Computed values

* La3Cu6Ga5 in Immm: r2SCAN interband ε2 (3 eV) 13, interband ε2 (5 eV) 8.8